DFT results

## intermediate formed when WOCl4 undergoes gas-phase ligand exchange with In(CH3)3 to yield WO(CH3)Cl3 and In(CH3)2Cl, spin multiplicity 1, containing both the breaking and the forming bonds
ωB97M-V//ωB97X-D3(BJ) results
remark: not checked against measurements
enthalpy at 298 K relative to the separated reactants: -19.6 kJ/mol

## reactant complex of the gas-phase abstraction Mo((CH3)3CN)2Cl2 + OH → Mo(CH3C(CH2)(CH3)N)((CH3)3CN)Cl2 + H2O, spin-1/2 state
PBE0-D3(BJ)//ωB97X-D3(BJ) results
remark: not checked against measurements
enthalpy at 298 K relative to the separated reactants: -125.1 kJ/mol

## intermediate formed when WHF5 undergoes gas-phase ligand exchange with BH3 to yield WH2F4 and BH2F, spin multiplicity 1, containing both the breaking and the forming bonds
ωB97M-V//ωB97X-D3(BJ) results
remark: not checked against measurements
enthalpy at 298 K relative to the separated reactants: -101.9 kJ/mol

## reactant complex of the gas-phase abstraction Ni(Me-amd)2 + H → Ni(CH3NC(CH3)NCH2)(Me-amd) + H2, doublet; Me-amd: N,N'-dimethylacetamidinate
ωB97M-V//ωB97X-D3(BJ) results
remark: not checked against measurements
enthalpy at 298 K relative to the separated reactants: -104.9 kJ/mol

## intermediate of the gas-phase reaction MoH2Cp2 + Si(OCH3)(OSiH3)3 → MoH(OSi(OSiH3)3)Cp2 + CH4, singlet, whose only reacting bonds are the old Mo-H and the new C-H; second reactant: a molecular model of a methoxy group; surface modeled: silica
PBE0-D3(BJ)//ωB97X-D3(BJ) results
remark: not checked against measurements
enthalpy at 298 K relative to the separated reactants: 78.5 kJ/mol

## reactant complex of the gas-phase abstraction Ti(N(CH3)2)2Cl2 + SiH3 → Ti(N(CH3)2)2Cl + SiH3Cl, spin-1/2 state
PW6B95-D3(BJ)//ωB97X-D3(BJ) results
remark: not checked against measurements
enthalpy at 298 K relative to the separated reactants: -23.9 kJ/mol

## entrance-channel complex of the gas-phase PtCl2(CO)2 + In(CH3)3 → Pt(CH3)Cl(CO)2 + In(CH3)2Cl exchange reaction, 2S+1 = 1
ωB97M-V//ωB97X-D3(BJ) results
remark: not checked against measurements
enthalpy at 298 K relative to the separated reactants: -37.5 kJ/mol

## the product complex of the gas-phase ligand exchange InF3 + BBr3 → InBrF2 + BBr2F, singlet
PW6B95-D3(BJ)//ωB97X-D3(BJ) results
remark: not checked against measurements
enthalpy at 298 K relative to the separated reactants: -225.4 kJ/mol

## the product complex of the gas-phase silylation Cu(dmap)2 + Si2H6 → Cu(SiH3)(dmap) + SiH3OCH(CH2N(CH3)2)(CH3), doublet; dmap: 1-dimethylamino-2-propoxide
PBE0-D3(BJ)//ωB97X-D3(BJ) results
remark: not checked against measurements
enthalpy at 298 K relative to the separated reactants: -59.1 kJ/mol

## gas-phase product complex Sn(N(CH3)2)3(CH3O)·HN(CH3)2 from the protonolysis Sn(N(CH3)2)4 + CH3OH, 2S+1 = 1
PW6B95-D3(BJ)//ωB97X-D3(BJ) results
remark: not checked against measurements
enthalpy at 298 K relative to the separated reactants: -66.5 kJ/mol

## gas-phase adduct of Ta(OH)3Br2 with H2O preceding protonolysis to Ta(OH)4Br and HBr, 2S+1 = 1
PBE0-D3(BJ)//ωB97X-D3(BJ) results
remark: not checked against measurements
enthalpy at 298 K relative to the separated reactants: -59.6 kJ/mol

## reactant complex of the gas-phase ligand exchange Pt(acac)2 + Al(CH3)2Cl → Pt(acac)Cl + Al(acac)(CH3)2, singlet; acac: acetylacetonate
ωB97M-V//ωB97X-D3(BJ) results
remark: not checked against measurements
enthalpy at 298 K relative to the separated reactants: -86.8 kJ/mol

## intermediate of the gas-phase oxidative addition TaHCp2 + SiH4 → TaH2(SiH3)Cp2, triplet state, old and new bonds both present
ωB97M-V//ωB97X-D3(BJ) results
remark: not checked against measurements; strong spin-orbit coupling is left out
enthalpy at 298 K relative to the separated reactants: 76.9 kJ/mol

## reactant complex (RC) of the silylation YCl3(g) + SiHCl3(g) → Y(SiCl3)Cl2(g) + HCl(g), 2S+1 = 1
PW6B95-D3(BJ)//ωB97X-D3(BJ) results
remark: not checked against measurements
enthalpy at 298 K relative to the separated reactants: -61.7 kJ/mol

## the reactant complex of the gas-phase ligand exchange Rh(MeCp)(chd) + AlCl3 → Rh(chd)Cl + Al(MeCp)Cl2, singlet; chd: 1,3-cyclohexadiene
PBE0-D3(BJ)//ωB97X-D3(BJ) results
remark: not checked against measurements
enthalpy at 298 K relative to the separated reactants: -83.3 kJ/mol

## the reactant complex of the gas-phase ligand exchange Hf(N(CH3)2)4 + SiH2Cl2 → Hf(N(CH3)2)3Cl + SiH2ClN(CH3)2, singlet
PBE0-D3(BJ)//ωB97X-D3(BJ) results
remark: not checked against measurements
enthalpy at 298 K relative to the separated reactants: -43.4 kJ/mol

## the reactant complex of the gas-phase protolysis SiH3N(CH3)2 + CH3C(O)OH → SiH3OC(CH3)(O) + HN(CH3)2, singlet
ωB97M-V//ωB97X-D3(BJ) results
remark: not checked against measurements
enthalpy at 298 K relative to the separated reactants: -37.0 kJ/mol

## product adduct in the gas-phase ligand-exchange reaction of SiH2(OCH3)2 with AlH3 to give SiH3OCH3 and AlH2(CH3O), 2S+1 = 1
ωB97M-V//ωB97X-D3(BJ) results
remark: not checked against measurements
enthalpy at 298 K relative to the separated reactants: -126.6 kJ/mol

## intermediate species in the vapor-phase oxidative addition RuCl4 + N2H4 → Ru(NH2)2Cl4, spin multiplicity 1, containing both the breaking and the forming bonds
r2SCAN-D4//ωB97X-D3(BJ) results
remark: not checked against measurements; a ground state's spin is unsure; spin-contaminated
enthalpy at 298 K relative to the separated reactants: -123.5 kJ/mol

## entrance-channel complex of the gas-phase ScHCl2 + AlH3 → ScH2Cl + AlH2Cl exchange reaction, 2S+1 = 1
ωB97M-V//ωB97X-D3(BJ) results
remark: not checked against measurements
enthalpy at 298 K relative to the separated reactants: -176.4 kJ/mol

## product adduct in the gas-phase ligand-exchange reaction of NbH3F2 with SiH4 to give NbH4F and SiH3F, 2S+1 = 1
ωB97M-V//ωB97X-D3(BJ) results
remark: not checked against measurements
enthalpy at 298 K relative to the separated reactants: 13.4 kJ/mol

## intermediate of the gas-phase insertion Ru(CH3)Cp(CO)2 + SiF2 → Ru(SiF2CH3)Cp(CO)2, spin multiplicity 1, containing both the breaking and the forming bonds
ωB97M-V//ωB97X-D3(BJ) (ωB97X-V for some structures) results
remark: not checked against measurements
enthalpy at 298 K relative to the separated reactants: 46.6 kJ/mol

## reactant complex (RC) of the silylation WOF4(g) + SiH2Cl2(g) → WO(SiHCl2)F3(g) + HF(g), 2S+1 = 1
r2SCAN-D4//ωB97X-D3(BJ) results
remark: not checked against measurements
enthalpy at 298 K relative to the separated reactants: -27.0 kJ/mol

## product adduct in the gas-phase ligand-exchange reaction of Al(C2H5)(CH3)2 with Zn(C2H5)2 to give Al(C2H5)2(CH3) and Zn(C2H5)(CH3), 2S+1 = 1
PW6B95-D3(BJ)//ωB97X-D3(BJ) results
remark: not checked against measurements
enthalpy at 298 K relative to the separated reactants: -51.6 kJ/mol